Computed values

| Compound | Symmetry | Case | Method | Calculated band gap [eV] |
|---|---|---|---|---|
| YbMgGe(100) slab | No. 62 | 10.8 Å film | HSE06 | 0.0 |
| SrZn3(100) slab | No. 59 | 6.4 Å film | HISS | 0.0 |